Compound  Symmetry  Functional  Remark  Result
Zr2ZnN  Cmcm  PET-OMat-S (machine-learned potential)  -  shear modulus (Hill average) 76.67 GPa; Young's modulus (Hill average) 191.8 GPa; Poisson's ratio (Hill average) 0.251; longitudinal speed of sound in a polycrystal 5.778 km/s; transverse speed of sound in a polycrystal 3.333 km/s; elastic Debye temperature 439.5 K
InNiVBr6  P312  SevenNet-l3i5 (machine-learned potential)  not the ground state; doubtful: it relaxed to a cell whose proportions differ from the given one's by over 8%  shear modulus (Hill average) 9.83 GPa; Young's modulus (Hill average) 24.73 GPa; elastic constant C11 43.33 GPa; elastic constant C12 15.94 GPa; elastic constant C13 8.54 GPa; elastic constant C33 17.90 GPa
YRhPtPd  Pmmm  MACE-MPA-0 (machine-learned potential)  -  shear modulus (Hill average) 56.20 GPa; Young's modulus (Hill average) 148.4 GPa; Poisson's ratio (Hill average) 0.320; longitudinal speed of sound in a polycrystal 4.269 km/s; transverse speed of sound in a polycrystal 2.195 km/s; elastic Debye temperature 281.6 K
PbFCl-type LaSeF  P4/nmm  SevenNet-l3i5 (machine-learned potential)  -  shear modulus (Hill average) 33.53 GPa; Young's modulus (Hill average) 89.06 GPa; elastic constant C11 133.8 GPa; elastic constant C12 71.63 GPa; elastic constant C13 65.41 GPa; elastic constant C33 109.8 GPa
InGa2Al3Se3S3  P31m  PET-MAD-S 1.6+D3(BJ) (machine-learned potential)  -  shear modulus (Hill average) 18.48 GPa; Young's modulus (Hill average) 46.57 GPa; highest zone-centre vibration of the computed cell 412.1 cm⁻¹; energy of mixing from GaAlSeS and InAlSeS in the P3m1 structure 1.721 meV/atom; Poisson's ratio (Hill average) 0.260
ordered GaSb0.2As0.8  I-4m2  GFN1-xTB (tight binding)  -  shear modulus (Hill average) 26.53 GPa; Young's modulus (Hill average) 68.75 GPa; elastic constant C11 96.26 GPa; elastic constant C12 28.34 GPa; elastic constant C13 43.53 GPa; elastic constant C33 81.97 GPa
HfV3C2N2  P3m1  MACE-MPA-0 (machine-learned potential)  -  shear modulus (Hill average) 63.96 GPa; Young's modulus (Hill average) 177.6 GPa; elastic constant C11 419.7 GPa; elastic constant C12 138.9 GPa; elastic constant C13 198.4 GPa; elastic constant C33 502.3 GPa
Ag3Al5  P2/m  EAM (force field)  doubtful: it relaxed to a cell whose proportions differ from the given one's by over 8%  shear modulus (Hill average) 29.16 GPa; Young's modulus (Hill average) 79.81 GPa; Poisson's ratio (Hill average) 0.369; longitudinal speed of sound in a polycrystal 4.954 km/s; transverse speed of sound in a polycrystal 2.259 km/s; elastic Debye temperature 296.8 K
ZnB2SiO6  R-3  MACE-MPA-0 (machine-learned potential)  -  shear modulus (Hill average) 82.51 GPa; Young's modulus (Hill average) 214.5 GPa; elastic constant C11 426.5 GPa; elastic constant C12 131.3 GPa; elastic constant C13 75.80 GPa; elastic constant C33 254.1 GPa
AgAlGeO4  I-4  DFT (PBEsol)  -  shear modulus (Hill average) 24.52 GPa; Young's modulus (Hill average) 66.46 GPa; elastic constant C11 108.4 GPa; elastic constant C12 57.33 GPa; elastic constant C13 66.31 GPa
SrRh3Ga2  P6/mmm  DFT (r2SCAN)  -  shear modulus (Hill average) 66.00 GPa; Young's modulus (Hill average) 170.0 GPa; elastic constant C11 203.5 GPa; elastic constant C12 68.34 GPa; elastic constant C13 110.5 GPa; elastic constant C33 234.6 GPa
HgCd2S3  I-4m2  DFT (r2SCAN)  -  shear modulus (Hill average) 16.19 GPa; Young's modulus (Hill average) 44.57 GPa; elastic constant C11 88.16 GPa; elastic constant C12 38.43 GPa; elastic constant C13 54.23 GPa
SrRuIrAs2  I-4m2  PET-OMAD-S (machine-learned potential)  -  shear modulus (Hill average) 33.40 GPa; Young's modulus (Hill average) 87.76 GPa; elastic constant C11 181.3 GPa; elastic constant C12 77.18 GPa; elastic constant C13 53.19 GPa; elastic constant C33 71.68 GPa
Pd9AgAu2  P-3m1  EAM (force field)  -  shear modulus (Hill average) 42.37 GPa; Young's modulus (Hill average) 117.8 GPa; highest zone-centre vibration of the computed cell 202.2 cm⁻¹; energy of mixing from Pd3Ag and Pd3Au in the Pm-3m structure -3.992 meV/atom; Poisson's ratio (Hill average) 0.390; longitudinal speed of sound in a polycrystal 4.215 km/s
Ba3SrCa2F6  C2/m  SG4  -  shear modulus (Hill average) 17.09 GPa; Young's modulus (Hill average) 44.65 GPa; highest zone-centre vibration of the computed cell 296.0 cm⁻¹; Poisson's ratio (Hill average) 0.306; longitudinal speed of sound in a polycrystal 4.104 km/s; transverse speed of sound in a polycrystal 2.169 km/s
LaPdCuGa  R3m  MACE-MPA-0 (machine-learned potential)  -  shear modulus (Hill average) 26.05 GPa; Young's modulus (Hill average) 69.13 GPa; elastic constant C11 116.6 GPa; elastic constant C12 51.27 GPa; elastic constant C13 45.60 GPa; elastic constant C33 88.00 GPa